Relaxed structures from a DFT study of an adatom of Ni on the Se face on free-standing monolayer WSSe (Janus 2H)

They can include metastable forms and reference structures, such as a clean host or a free molecule. Learned potentials proposed many of the starting structures, and made any amorphous part.

A slab (NiS36Se36W36, charge +2, net moment 2 μB), relaxed in r2SCAN+rVV10:
109
Lattice="19.4011 0 0 -9.7005 16.8018 0 0 0 19" pbc="T T F"
Ni 8.101 14.014 7.292
Se 4.838 10.241 8.449
Se 8.09 10.23 8.425
Se 6.364 13.008 8.363
Se 9.801 12.987 8.385
Se -6.432 13.061 8.45
Se 3.204 13.071 8.448
Se -8.067 15.878 8.422
Se 4.821 15.893 8.425
Se 8.064 15.996 8.386
Se 0.011 1.902 8.45
Se 3.242 1.877 8.461
Se 6.468 1.867 8.474
Se 9.696 1.871 8.477
Se 12.923 1.881 8.467
Se 16.146 1.901 8.455
Se -1.617 4.678 8.473
Se 1.617 4.677 8.472
Se 4.85 4.668 8.474
Se 8.085 4.66 8.477
Se 11.315 4.666 8.48
Se 14.547 4.679 8.478
Se 6.462 7.449 8.465
Se 9.708 7.45 8.467
Se -3.234 7.467 8.482
Se -0.001 7.471 8.48
Se 3.23 7.46 8.471
Se 12.942 7.458 8.478
Se 11.336 10.232 8.455
Se -4.84 10.262 8.473
Se -1.614 10.264 8.479
Se 1.61 10.264 8.469
Se -3.225 13.064 8.472
Se -0.008 13.069 8.471
Se -4.837 15.871 8.461
Se -1.616 15.868 8.474
Se 1.598 15.874 8.464
W 0.014 0.006 10.119
W 16.14 0.004 10.13
W 6.492 11.181 10.121
W 9.689 11.175 10.13
W -8.072 14.011 10.119
W 4.845 14.032 10.12
W 8.085 14.001 10.07
W -6.472 16.798 10.146
W 6.471 -0.001 10.171
W 9.696 0.007 10.174
W 12.924 0.002 10.153
W 1.625 2.802 10.163
W 4.851 2.804 10.172
W 8.077 2.795 10.178
W 11.316 2.798 10.177
W 14.542 2.81 10.17
W 17.779 2.797 10.157
W -3.23 5.599 10.18
W 0.001 5.606 10.177
W 3.231 5.597 10.176
W 6.472 5.593 10.174
W 9.697 5.6 10.178
W 12.928 5.596 10.182
W -4.851 8.405 10.18
W -1.62 8.399 10.182
W 1.626 8.4 10.174
W 4.852 8.398 10.163
W 8.082 8.391 10.154
W 11.322 8.388 10.17
W -3.228 11.2 10.176
W 0.002 11.209 10.174
W 3.238 11.204 10.151
W 12.929 11.198 10.157
W -4.846 14.008 10.163
W -1.621 14 10.175
W 1.616 14.005 10.163
S 6.492 13.082 11.608
S 9.679 13.08 11.614
S 8.084 15.843 11.614
S 0 1.851 11.675
S 3.231 1.856 11.689
S 6.461 1.863 11.703
S 9.697 1.867 11.706
S 12.933 1.86 11.697
S 16.165 1.853 11.68
S -1.614 4.656 11.699
S 1.617 4.661 11.701
S 4.85 4.665 11.703
S 8.082 4.664 11.706
S 11.312 4.664 11.708
S 14.55 4.666 11.707
S -3.235 7.467 11.708
S 0.005 7.47 11.705
S 3.241 7.47 11.7
S 6.469 7.468 11.693
S 9.695 7.47 11.698
S 12.933 7.468 11.707
S -4.859 10.276 11.698
S -1.612 10.271 11.705
S 1.631 10.276 11.692
S 4.871 10.281 11.672
S 8.082 10.268 11.673
S 11.303 10.272 11.68
S -6.481 13.076 11.674
S -3.239 13.071 11.7
S 0.006 13.074 11.7
S 3.255 13.079 11.671
S -8.095 15.861 11.662
S -4.861 15.872 11.689
S -1.618 15.869 11.703
S 1.619 15.869 11.693
S 4.85 15.867 11.672

A slab (NiS36Se36W36, charge +2), relaxed in r2SCAN+rVV10:
109
Lattice="19.4011 0 0 -9.7005 16.8018 0 0 0 19" pbc="T T F"
Ni 8.08 13.996 7.36
Se 6.356 13.004 8.33
Se 9.808 13.009 8.332
Se 8.086 15.986 8.333
Se 0.016 1.903 8.393
Se 3.244 1.876 8.403
Se 6.47 1.868 8.41
Se 9.698 1.869 8.41
Se 12.927 1.876 8.404
Se 16.153 1.901 8.394
Se -1.615 4.68 8.405
Se 1.619 4.677 8.408
Se 4.852 4.667 8.409
Se 8.085 4.662 8.41
Se 11.316 4.666 8.41
Se 14.549 4.678 8.408
Se -3.232 7.468 8.412
Se -0.002 7.469 8.412
Se 3.227 7.458 8.409
Se 6.461 7.454 8.404
Se 9.706 7.455 8.403
Se 12.943 7.458 8.408
Se 4.828 10.238 8.396
Se 8.085 10.245 8.378
Se 11.34 10.237 8.395
Se -4.837 10.261 8.406
Se -1.616 10.264 8.412
Se 1.603 10.259 8.406
Se -6.427 13.062 8.393
Se -3.223 13.064 8.409
Se -0.01 13.066 8.409
Se 3.196 13.062 8.395
Se -8.067 15.878 8.379
Se -4.836 15.871 8.404
Se -1.615 15.868 8.41
Se 1.602 15.869 8.404
Se 4.832 15.879 8.379
W 8.078 13.994 10.013
W 0.016 0.017 10.074
W 3.235 -0.001 10.093
W 6.474 0.001 10.109
W 9.697 0.005 10.109
W 12.928 -0.001 10.094
W 16.157 0.01 10.074
W -1.617 2.806 10.096
W 1.628 2.808 10.104
W 4.854 2.804 10.109
W 8.082 2.798 10.111
W 11.317 2.8 10.109
W 14.543 2.812 10.104
W -3.231 5.601 10.111
W 0 5.605 10.111
W 3.233 5.597 10.111
W 6.471 5.595 10.109
W 9.7 5.6 10.109
W 12.932 5.598 10.111
W -4.849 8.401 10.111
W -1.619 8.398 10.113
W 1.618 8.397 10.111
W 4.845 8.392 10.105
W 8.082 8.394 10.093
W 11.326 8.388 10.104
W -6.461 11.196 10.096
W -3.228 11.199 10.111
W -0.003 11.202 10.111
W 3.224 11.194 10.096
W 6.469 11.178 10.075
W 9.703 11.186 10.074
W -8.058 14.008 10.075
W -4.839 14.006 10.105
W -1.618 14 10.112
W 1.608 14.002 10.106
W 4.829 14.014 10.076
S 0.002 1.866 11.615
S 3.236 1.863 11.627
S 6.467 1.866 11.638
S 9.7 1.868 11.638
S 12.934 1.863 11.627
S 16.167 1.863 11.613
S -1.615 4.664 11.634
S 1.617 4.667 11.636
S 4.853 4.666 11.637
S 8.085 4.665 11.637
S 11.315 4.665 11.637
S 14.551 4.669 11.636
S -3.234 7.466 11.639
S 0 7.467 11.639
S 3.234 7.464 11.637
S 6.47 7.466 11.628
S 9.698 7.468 11.627
S 12.936 7.465 11.636
S -4.851 10.269 11.634
S -1.616 10.266 11.64
S 1.617 10.267 11.633
S 4.853 10.268 11.613
S 8.085 10.269 11.605
S 11.315 10.268 11.613
S -6.466 13.069 11.615
S -3.232 13.067 11.636
S -0.002 13.068 11.637
S 3.235 13.069 11.614
S 6.482 13.076 11.552
S 9.685 13.079 11.551
S 8.086 15.847 11.551
S -8.087 15.866 11.605
S -4.851 15.872 11.627
S -1.616 15.869 11.638
S 1.617 15.871 11.628
S 4.853 15.868 11.605

A slab (NiS36Se36W36, charge +2, net moment 2 μB), relaxed in r2SCAN+rVV10:
109
Lattice="19.4011 0 0 -9.7005 16.8018 0 0 0 19" pbc="T T F"
Ni 17.785 0.933 7.719
Se 0.249 2.009 7.76
Se 15.921 2.009 7.76
Se 8.085 15.581 7.759
Se -1.614 4.752 7.884
Se -8.009 15.823 7.883
Se 4.777 15.826 7.884
Se 3.316 1.88 7.973
Se 6.489 1.872 8.024
Se 9.68 1.876 8.024
Se 12.857 1.88 7.971
Se 1.669 4.727 7.971
Se 4.879 4.684 8.031
Se 8.087 4.672 8.047
Se 11.29 4.681 8.031
Se 14.499 4.729 7.973
Se -3.246 7.498 7.992
Se 0.013 7.5 7.994
Se 3.254 7.48 8.024
Se 6.472 7.462 8.047
Se 9.696 7.466 8.047
Se 12.92 7.481 8.024
Se 4.847 10.246 8.024
Se 8.087 10.235 8.031
Se 11.321 10.243 8.024
Se -4.848 10.27 8.016
Se -1.613 10.275 8.009
Se 1.615 10.267 8.016
Se -6.442 13.04 7.994
Se 3.214 13.039 7.992
Se 6.44 12.99 7.973
Se 9.729 12.992 7.971
Se -3.226 13.061 8.009
Se -0.007 13.065 8.009
Se -4.814 15.864 7.992
Se -1.613 15.865 8.016
Se 1.583 15.861 7.994
W -1.618 2.866 9.501
W -9.64 16.77 9.5
W 6.412 16.766 9.501
W 1.67 2.828 9.643
W 14.501 2.831 9.643
W 8.083 13.941 9.643
W 9.698 0.007 9.715
W 4.87 2.808 9.717
W 8.08 2.798 9.74
W 11.306 2.8 9.717
W -3.227 5.597 9.653
W 0.001 5.602 9.653
W 3.241 5.611 9.717
W 6.478 5.599 9.749
W 9.697 5.609 9.749
W 12.919 5.612 9.717
W -4.853 8.409 9.715
W -1.622 8.401 9.698
W 1.627 8.4 9.715
W 4.853 8.405 9.741
W 8.08 8.392 9.749
W 11.322 8.396 9.74
W -3.226 11.198 9.714
W 0 11.207 9.714
W 3.229 11.193 9.715
W 6.466 11.18 9.717
W 9.708 11.189 9.717
W 12.93 11.193 9.715
W -8.08 14 9.653
W -4.845 14.005 9.698
W -1.621 13.996 9.714
W 1.62 13.995 9.698
W 4.851 14.006 9.653
W -6.47 16.798 9.653
W -3.223 16.8 9.715
W 3.233 16.8 9.653
S -0.029 1.849 11.022
S 16.198 1.848 11.022
S 8.086 15.902 11.022
S 3.221 1.855 11.204
S 12.953 1.855 11.207
S -1.614 4.625 11.152
S 1.6 4.657 11.206
S 14.569 4.659 11.204
S -3.228 7.443 11.218
S -0.005 7.446 11.218
S -4.845 10.272 11.248
S -1.613 10.258 11.242
S 1.612 10.268 11.248
S -6.481 13.083 11.218
S -3.241 13.07 11.242
S 0.008 13.074 11.242
S 3.253 13.082 11.218
S 6.466 13.085 11.204
S 9.703 13.088 11.206
S -8.119 15.887 11.151
S -4.871 15.876 11.218
S -1.613 15.861 11.248
S 1.639 15.873 11.218
S 4.886 15.889 11.152
S 6.462 1.857 11.261
S 9.707 1.86 11.261
S 4.845 4.665 11.262
S 8.087 4.66 11.281
S 11.323 4.662 11.262
S 3.227 7.465 11.261
S 6.462 7.468 11.281
S 9.707 7.472 11.281
S 12.947 7.466 11.261
S 4.847 10.277 11.261
S 8.087 10.273 11.262
S 11.321 10.274 11.261

A slab (NiS36Se36W36), relaxed in r2SCAN+rVV10:
109
Lattice="19.4011 0 0 -9.7005 16.8018 0 0 0 19" pbc="T T F"
Ni 0.001 0 7.375
Se 0.001 1.994 8.284
Se -7.973 15.805 8.284
Se 7.974 15.805 8.284
Se 3.249 1.876 8.351
Se 6.479 1.868 8.384
Se 9.701 1.867 8.393
Se 12.924 1.868 8.384
Se 16.153 1.876 8.351
Se -1.629 4.694 8.374
Se 1.63 4.694 8.374
Se 4.857 4.676 8.384
Se 8.087 4.669 8.392
Se 11.316 4.669 8.392
Se 14.545 4.676 8.384
Se -3.234 7.476 8.392
Se 0.001 7.477 8.39
Se 3.236 7.476 8.392
Se 6.467 7.468 8.393
Se 9.701 7.465 8.392
Se 12.935 7.468 8.393
Se -4.843 10.263 8.392
Se -1.614 10.269 8.396
Se 1.616 10.269 8.396
Se 4.845 10.263 8.392
Se 8.08 10.258 8.384
Se 11.323 10.258 8.384
Se -6.449 13.044 8.374
Se 6.451 13.044 8.374
Se -3.224 13.064 8.39
Se 0.001 13.066 8.396
Se 3.226 13.064 8.39
Se 9.701 13.051 8.351
Se -4.82 15.866 8.374
Se -1.608 15.866 8.392
Se 1.61 15.866 8.392
Se 4.821 15.866 8.374
W 0.001 0 9.993
W 3.247 0.013 10.049
W 16.156 0.013 10.049
W 1.635 2.805 10.05
W 17.768 2.805 10.049
W 8.089 13.984 10.049
W 11.314 13.984 10.049
W 6.474 0.001 10.084
W 9.701 0 10.093
W 12.928 0.001 10.084
W 4.852 2.801 10.07
W 8.086 2.802 10.089
W 11.317 2.802 10.089
W 14.55 2.801 10.07
W -3.237 5.606 10.084
W 0.001 5.602 10.076
W 3.238 5.606 10.085
W 6.469 5.601 10.089
W 9.701 5.601 10.092
W 12.933 5.601 10.089
W -4.849 8.401 10.093
W -1.616 8.402 10.093
W 1.618 8.402 10.093
W 4.851 8.401 10.093
W 8.085 8.399 10.089
W 11.318 8.399 10.089
W -6.464 11.195 10.084
W -3.232 11.201 10.092
W 0.001 11.201 10.096
W 3.234 11.201 10.093
W 6.466 11.195 10.084
W 9.701 11.2 10.07
W -4.849 14.001 10.076
W -1.615 14.001 10.092
W 1.617 14.002 10.093
W 4.85 14.001 10.076
S 0.001 1.841 11.538
S -8.105 15.881 11.538
S 8.107 15.881 11.538
S 3.228 1.864 11.588
S 6.462 1.869 11.612
S 9.701 1.869 11.621
S 12.941 1.869 11.612
S 16.174 1.864 11.588
S -1.615 4.656 11.601
S 1.616 4.657 11.601
S 4.85 4.661 11.612
S 8.084 4.667 11.621
S 11.319 4.667 11.621
S 14.553 4.661 11.612
S -3.233 7.466 11.622
S 0.001 7.46 11.618
S 3.234 7.466 11.622
S 6.469 7.467 11.621
S 9.702 7.468 11.621
S 12.934 7.467 11.621
S -4.851 10.269 11.621
S -1.617 10.268 11.625
S 1.618 10.268 11.625
S 4.853 10.269 11.622
S 8.089 10.272 11.612
S 11.314 10.272 11.612
S -6.475 13.074 11.6
S -3.239 13.072 11.617
S 0.001 13.069 11.625
S 3.241 13.072 11.618
S 6.477 13.074 11.601
S 9.701 13.075 11.588
S -4.859 15.873 11.601
S -1.618 15.869 11.622
S 1.619 15.87 11.622
S 4.861 15.873 11.601

A slab (NiS36Se36W36, charge +1, net moment 1 μB), relaxed in r2SCAN+rVV10:
109
Lattice="19.4011 0 0 -9.7005 16.8018 0 0 0 19" pbc="T T F"
Ni 9.701 16.777 7.305
Se 3.269 1.879 8.415
Se 16.134 1.879 8.415
Se 0.001 1.986 8.355
Se -1.634 4.69 8.438
Se 1.636 4.69 8.438
Se 8.079 10.256 8.448
Se 11.324 10.256 8.447
Se -6.444 13.042 8.438
Se 6.446 13.042 8.438
Se 9.702 13.048 8.413
Se -7.958 15.82 8.377
Se 7.96 15.819 8.377
Se -4.81 15.868 8.444
Se 4.811 15.868 8.444
Se 6.488 1.87 8.454
Se 9.702 1.868 8.465
Se 12.916 1.87 8.454
Se 4.865 4.678 8.451
Se 8.09 4.67 8.461
Se 11.313 4.67 8.461
Se 14.538 4.678 8.451
Se -3.236 7.474 8.456
Se 0.001 7.473 8.453
Se 3.238 7.474 8.456
Se 6.469 7.468 8.459
Se 9.702 7.465 8.458
Se 12.934 7.468 8.459
Se -4.842 10.261 8.457
Se -1.613 10.267 8.462
Se 1.615 10.267 8.462
Se 4.844 10.261 8.457
Se -3.222 13.063 8.458
Se 0.001 13.066 8.465
Se 3.224 13.063 8.458
Se -1.605 15.866 8.463
Se 1.607 15.866 8.463
W 3.255 0.024 10.12
W 16.148 0.023 10.12
W 1.646 2.79 10.111
W 4.859 2.804 10.141
W 14.544 2.804 10.141
W 17.757 2.79 10.111
W 0.001 5.593 10.138
W 3.242 5.603 10.149
W 16.161 5.603 10.149
W -6.465 11.195 10.149
W 6.467 11.195 10.149
W 9.702 11.201 10.134
W -4.848 14.002 10.144
W 4.85 14.002 10.144
W 8.089 13.986 10.11
W 11.314 13.986 10.11
W -9.7 16.798 10.066
W 6.479 0.004 10.156
W 9.702 0.002 10.166
W 12.924 0.004 10.156
W 8.088 2.805 10.162
W 11.315 2.805 10.162
W 6.473 5.603 10.158
W 9.702 5.603 10.162
W 12.93 5.603 10.158
W -4.85 8.4 10.159
W -1.617 8.397 10.157
W 1.619 8.397 10.157
W 4.853 8.4 10.159
W 8.086 8.4 10.156
W 11.317 8.4 10.156
W -3.233 11.199 10.159
W 0.001 11.199 10.163
W 3.235 11.199 10.16
W -1.615 14.001 10.163
W 1.617 14.001 10.163
S 0.001 1.838 11.602
S -8.102 15.881 11.608
S 8.104 15.881 11.608
S 3.235 1.869 11.664
S 6.466 1.871 11.685
S 9.702 1.87 11.695
S 12.937 1.871 11.685
S 16.168 1.869 11.664
S -1.617 4.646 11.66
S 1.619 4.646 11.66
S 4.853 4.665 11.681
S 8.086 4.671 11.693
S 11.317 4.671 11.693
S 14.55 4.665 11.681
S -3.233 7.462 11.687
S 0.001 7.451 11.679
S 3.235 7.462 11.687
S 6.471 7.469 11.69
S 9.702 7.472 11.69
S 12.932 7.469 11.69
S -4.853 10.268 11.688
S -1.617 10.263 11.691
S 1.619 10.263 11.691
S 4.855 10.268 11.688
S 8.091 10.274 11.678
S 11.313 10.274 11.678
S -6.479 13.074 11.665
S -3.24 13.07 11.686
S 0.001 13.066 11.694
S 3.242 13.07 11.686
S 6.481 13.074 11.665
S 9.702 13.077 11.653
S -4.857 15.875 11.67
S -1.616 15.869 11.695
S 1.618 15.869 11.695
S 4.859 15.875 11.67

A slab (NiS36Se36W36, charge +1, net moment 1 μB), relaxed in HSE06:
109
Lattice="19.3317 0 0 -9.6658 16.7417 0 0 0 19" pbc="T T F"
Ni 9.665 16.713 7.216
Se 3.252 1.873 8.522
Se 16.08 1.872 8.522
Se 0.001 1.951 8.491
Se -1.626 4.675 8.538
Se 1.627 4.675 8.538
Se 8.05 10.219 8.549
Se 11.282 10.219 8.549
Se -6.423 12.997 8.539
Se 6.424 12.997 8.54
Se 9.666 12.999 8.52
Se -7.96 15.771 8.502
Se -4.798 15.81 8.543
Se 4.799 15.81 8.543
Se 7.96 15.77 8.503
Se 6.461 1.863 8.553
Se 9.666 1.861 8.562
Se 12.872 1.863 8.553
Se 4.845 4.661 8.551
Se 8.059 4.652 8.56
Se 11.273 4.652 8.56
Se 14.488 4.661 8.55
Se -3.224 7.448 8.556
Se 0 7.448 8.553
Se 3.225 7.448 8.556
Se 6.445 7.441 8.558
Se 9.666 7.437 8.558
Se 12.887 7.441 8.558
Se -4.826 10.225 8.556
Se -1.609 10.232 8.561
Se 1.609 10.232 8.561
Se 4.826 10.225 8.557
Se -3.212 13.017 8.557
Se 0 13.019 8.563
Se 3.213 13.017 8.557
Se -1.601 15.81 8.56
Se 1.602 15.81 8.56
W 3.242 0.018 10.219
W 6.453 0.003 10.249
W 12.879 0.003 10.249
W 16.09 0.017 10.219
W 1.634 2.79 10.212
W 4.84 2.794 10.237
W 14.493 2.794 10.237
W 17.698 2.789 10.211
W 0 5.575 10.235
W 3.228 5.584 10.245
W 16.104 5.584 10.244
W -6.442 11.155 10.245
W 6.443 11.155 10.245
W 9.666 11.158 10.233
W 8.058 13.934 10.212
W 11.274 13.934 10.212
W -4.833 13.952 10.24
W 4.833 13.952 10.24
W -9.666 16.74 10.169
W 9.666 0.002 10.258
W 8.058 2.794 10.255
W 11.274 2.794 10.255
W 6.448 5.582 10.253
W 9.666 5.582 10.256
W 12.884 5.582 10.253
W -4.834 8.37 10.254
W -1.611 8.369 10.252
W 1.612 8.369 10.252
W 4.834 8.37 10.254
W 8.056 8.369 10.251
W 11.276 8.369 10.251
W -3.222 11.16 10.254
W 0 11.16 10.258
W 3.222 11.16 10.254
W -1.61 13.952 10.256
W 1.61 13.952 10.256
S 0 1.84 11.705
S -8.069 15.821 11.708
S 8.069 15.821 11.708
S 3.222 1.862 11.756
S 6.442 1.864 11.775
S 9.666 1.863 11.784
S 12.89 1.864 11.775
S 16.111 1.862 11.756
S -1.612 4.636 11.756
S 1.613 4.636 11.756
S 4.834 4.649 11.773
S 14.498 4.648 11.773
S 8.056 4.653 11.783
S 11.277 4.653 11.783
S -3.222 7.437 11.779
S 0 7.428 11.772
S 3.223 7.437 11.779
S 6.446 7.442 11.781
S 9.666 7.443 11.781
S 12.886 7.441 11.781
S -4.835 10.231 11.779
S -1.612 10.228 11.782
S 1.612 10.228 11.782
S 4.836 10.231 11.779
S 8.06 10.235 11.771
S 11.273 10.235 11.77
S -6.454 13.025 11.759
S -3.229 13.024 11.777
S 0 13.021 11.784
S 3.229 13.024 11.777
S 6.455 13.025 11.759
S 9.666 13.026 11.751
S -4.838 15.818 11.763
S -1.612 15.813 11.783
S 1.612 15.813 11.784
S 4.839 15.818 11.764

A slab (NiS36Se36W36), relaxed in HSE06:
109
Lattice="19.3317 0 0 -9.6658 16.7417 0 0 0 19" pbc="T T F"
Ni 0 -0.001 7.361
Se 0 1.984 8.316
Se -7.947 15.75 8.315
Se 7.947 15.749 8.314
Se 3.238 1.869 8.375
Se 6.456 1.861 8.407
Se 9.667 1.86 8.416
Se 12.878 1.861 8.407
Se 16.096 1.869 8.375
Se -1.623 4.676 8.397
Se 1.623 4.676 8.397
Se 4.84 4.659 8.407
Se 8.058 4.652 8.415
Se 11.275 4.652 8.415
Se 14.493 4.659 8.407
Se -3.224 7.448 8.414
Se 0 7.45 8.412
Se 3.224 7.448 8.414
Se 6.444 7.441 8.416
Se 9.666 7.438 8.415
Se 12.888 7.441 8.416
Se -4.827 10.226 8.414
Se -1.609 10.232 8.418
Se 1.609 10.232 8.418
Se 4.827 10.226 8.414
Se 8.05 10.221 8.407
Se 11.281 10.222 8.407
Se -6.428 12.998 8.397
Se -3.214 13.017 8.412
Se 0 13.019 8.418
Se 3.214 13.016 8.412
Se 6.428 12.997 8.397
Se 9.666 13.004 8.376
Se -4.804 15.809 8.397
Se -1.603 15.809 8.414
Se 1.604 15.809 8.414
Se 4.805 15.809 8.397
W 0 -0.001 9.999
W 3.235 0.012 10.068
W 6.45 0.001 10.103
W 9.666 0 10.111
W 12.882 0.001 10.102
W 16.098 0.011 10.068
W 1.628 2.795 10.068
W 4.835 2.791 10.089
W 8.057 2.791 10.107
W 11.276 2.791 10.107
W 14.498 2.791 10.089
W 17.705 2.795 10.068
W -3.226 5.585 10.103
W 0 5.581 10.094
W 3.226 5.585 10.102
W 6.446 5.581 10.107
W 9.666 5.58 10.11
W 12.886 5.581 10.107
W -4.833 8.371 10.111
W -1.611 8.372 10.11
W 1.611 8.371 10.11
W 4.833 8.37 10.111
W 8.055 8.369 10.108
W 11.276 8.37 10.107
W -6.442 11.156 10.102
W -3.222 11.161 10.11
W 0 11.161 10.113
W 3.221 11.16 10.11
W 6.441 11.155 10.103
W 9.665 11.159 10.089
W 8.059 13.935 10.068
W 11.273 13.935 10.068
W -4.832 13.951 10.094
W -1.61 13.951 10.11
W 1.61 13.951 10.11
W 4.832 13.95 10.094
S 0.001 1.83 11.551
S 3.217 1.857 11.603
S 6.439 1.862 11.627
S 9.667 1.862 11.635
S 12.894 1.862 11.626
S 16.116 1.857 11.603
S -1.61 4.64 11.615
S 1.61 4.639 11.615
S 4.832 4.644 11.627
S 8.055 4.65 11.635
S 14.5 4.645 11.627
S 11.278 4.65 11.635
S -3.222 7.439 11.636
S 0 7.433 11.632
S 3.222 7.438 11.636
S 6.445 7.44 11.636
S 9.666 7.441 11.635
S 12.886 7.44 11.635
S -4.835 10.232 11.636
S -1.612 10.231 11.638
S 1.612 10.23 11.639
S 4.834 10.232 11.636
S 8.059 10.235 11.627
S 11.272 10.235 11.627
S -6.452 13.028 11.616
S -3.228 13.025 11.632
S 0 13.022 11.639
S 3.228 13.025 11.632
S 6.453 13.027 11.615
S 9.666 13.028 11.603
S -8.08 15.827 11.551
S -4.842 15.816 11.615
S -1.612 15.813 11.636
S 1.613 15.812 11.636
S 4.843 15.816 11.615
S 8.081 15.826 11.551

A slab (NiS36Se36W36, charge +2), relaxed in HSE06:
109
Lattice="19.3317 0 0 -9.6658 16.7417 0 0 0 19" pbc="T T F"
Ni 9.643 16.727 7.342
Se 3.239 1.869 8.405
Se 6.46 1.866 8.427
Se 9.669 1.86 8.433
Se 12.87 1.861 8.426
Se 16.088 1.876 8.4
Se 0.007 1.974 8.371
Se -1.625 4.685 8.419
Se 1.629 4.693 8.412
Se 4.846 4.66 8.427
Se 8.058 4.651 8.433
Se 11.275 4.655 8.432
Se 14.493 4.66 8.426
Se 3.225 7.45 8.431
Se 6.446 7.442 8.432
Se 9.669 7.435 8.432
Se 12.887 7.439 8.433
Se -3.224 7.455 8.428
Se 0.004 7.454 8.427
Se -4.821 10.221 8.428
Se -1.609 10.231 8.433
Se 1.61 10.234 8.433
Se 4.828 10.221 8.432
Se 8.047 10.214 8.426
Se 11.283 10.22 8.426
Se -6.42 12.991 8.419
Se -3.207 13.016 8.427
Se 0.003 13.017 8.433
Se 3.206 13.011 8.427
Se 6.421 12.992 8.422
Se 9.669 12.993 8.401
Se 7.93 15.739 8.357
Se -7.952 15.76 8.372
Se -4.786 15.805 8.413
Se -1.601 15.808 8.431
Se 1.601 15.811 8.432
Se 4.797 15.805 8.422
W 9.637 16.724 10.018
W 3.259 -0.001 10.094
W 6.456 0.009 10.123
W 9.662 -0.001 10.131
W 12.881 -0.001 10.125
W 16.091 0.027 10.096
W 1.629 2.821 10.093
W 4.831 2.788 10.113
W 8.065 2.79 10.128
W 11.274 2.799 10.128
W 14.487 2.788 10.113
W 17.717 2.791 10.09
W -3.228 5.599 10.121
W 0 5.586 10.113
W 3.236 5.585 10.122
W 6.449 5.588 10.128
W 9.662 5.578 10.13
W 12.891 5.578 10.127
W -1.606 8.37 10.127
W 1.612 8.378 10.128
W 4.831 8.367 10.13
W 8.062 8.363 10.128
W 11.277 8.373 10.127
W 14.496 8.369 10.128
W -6.43 11.145 10.121
W -3.22 11.164 10.128
W -0.003 11.158 10.13
W 3.225 11.156 10.129
W 6.44 11.154 10.125
W 9.658 11.151 10.113
W -4.827 13.947 10.114
W -1.603 13.947 10.128
W 4.816 13.941 10.114
W 8.069 13.92 10.096
W 11.277 13.947 10.091
W 1.609 13.955 10.129
S 0.007 1.833 11.567
S 3.216 1.856 11.623
S 6.444 1.866 11.647
S 12.885 1.862 11.649
S 16.109 1.865 11.626
S -1.612 4.645 11.629
S 4.839 4.646 11.647
S 14.503 4.647 11.646
S 1.614 4.656 11.637
S 8.056 10.226 11.649
S 11.277 10.235 11.646
S -6.448 13.022 11.629
S 6.446 13.023 11.631
S 9.67 13.017 11.626
S -8.074 15.83 11.567
S -4.825 15.81 11.638
S 4.836 15.811 11.631
S 8.067 15.818 11.573
S 9.67 1.861 11.658
S 8.054 4.649 11.657
S 11.277 4.655 11.657
S -3.221 7.445 11.655
S 0.004 7.438 11.652
S 3.221 7.44 11.654
S 6.447 7.442 11.657
S 9.67 7.438 11.657
S 12.886 7.439 11.655
S -4.827 10.228 11.656
S -1.613 10.229 11.656
S 1.611 10.233 11.658
S 4.834 10.226 11.657
S -3.222 13.024 11.652
S 0.002 13.019 11.658
S 3.219 13.019 11.653
S -1.611 15.81 11.654
S 1.608 15.814 11.657

A slab (NiS36Se36W36, charge -1, net moment 1 μB), relaxed in r2SCAN+rVV10:
109
Lattice="19.4011 0 0 -9.7005 16.8018 0 0 0 19" pbc="T T F"
Ni 0 -0.001 7.333
Se 0.001 1.972 8.295
Se -7.992 15.816 8.297
Se 7.992 15.816 8.293
Se 3.247 1.874 8.384
Se 6.477 1.869 8.427
Se 9.702 1.868 8.435
Se 12.927 1.869 8.427
Se 16.157 1.874 8.385
Se -1.626 4.688 8.416
Se 1.627 4.688 8.415
Se 4.858 4.672 8.427
Se 8.088 4.669 8.435
Se 11.316 4.669 8.435
Se 14.545 4.673 8.427
Se -3.234 7.473 8.435
Se 0 7.475 8.431
Se 3.235 7.473 8.435
Se 6.469 7.467 8.434
Se 9.701 7.465 8.436
Se 12.934 7.468 8.434
Se -4.846 10.265 8.436
Se -1.614 10.269 8.438
Se 1.615 10.269 8.438
Se 4.846 10.264 8.436
Se 8.082 10.26 8.428
Se 11.319 10.261 8.427
Se 6.455 13.05 8.417
Se -6.453 13.051 8.416
Se -3.226 13.065 8.431
Se 0.001 13.066 8.438
Se 3.228 13.065 8.431
Se 9.701 13.056 8.386
Se -4.826 15.867 8.417
Se -1.61 15.867 8.436
Se 1.612 15.867 8.436
Se 4.828 15.867 8.417
W -0.001 0 10.022
W 3.234 0.01 10.089
W 6.472 0.002 10.127
W 9.702 0 10.136
W 12.931 0.002 10.127
W 16.169 0.01 10.089
W 1.626 2.795 10.088
W 4.853 2.801 10.115
W 8.086 2.802 10.133
W 11.318 2.802 10.133
W 14.551 2.801 10.115
W 17.777 2.795 10.089
W -3.237 5.603 10.126
W 0.001 5.6 10.117
W 3.239 5.602 10.126
W 6.47 5.601 10.132
W 9.702 5.601 10.135
W 12.933 5.601 10.132
W -4.85 8.401 10.135
W -1.615 8.402 10.134
W 1.616 8.402 10.134
W 4.851 8.401 10.136
W 8.085 8.4 10.133
W 11.317 8.4 10.132
W -6.467 11.198 10.126
W -3.232 11.202 10.134
W 0.001 11.201 10.138
W 3.232 11.202 10.135
W 6.467 11.197 10.127
W 9.7 11.201 10.116
W -4.85 14.002 10.118
W -1.616 14.001 10.135
W 1.617 14.001 10.135
W 4.851 14.002 10.118
W 8.093 13.999 10.09
W 11.309 13.998 10.09
S 0.002 1.833 11.582
S 3.225 1.861 11.625
S 16.178 1.862 11.626
S -1.613 4.65 11.639
S 1.615 4.65 11.639
S -6.48 13.08 11.64
S 6.481 13.08 11.64
S 9.7 13.08 11.626
S -8.113 15.886 11.582
S -4.866 15.875 11.64
S 4.868 15.874 11.64
S 8.114 15.886 11.584
S 6.461 1.869 11.655
S 9.702 1.867 11.664
S 12.943 1.869 11.655
S 4.85 4.659 11.654
S 8.084 4.667 11.664
S 11.319 4.667 11.664
S 14.554 4.66 11.655
S -3.232 7.465 11.663
S 0 7.458 11.659
S 3.233 7.464 11.662
S 6.468 7.467 11.664
S 9.701 7.469 11.664
S 12.934 7.468 11.664
S -4.852 10.27 11.663
S -1.617 10.268 11.667
S 1.618 10.267 11.667
S 4.852 10.27 11.663
S 8.09 10.274 11.655
S 11.312 10.274 11.655
S -3.241 13.073 11.66
S 0.001 13.069 11.667
S 3.242 13.073 11.66
S -1.619 15.869 11.664
S 1.621 15.869 11.664
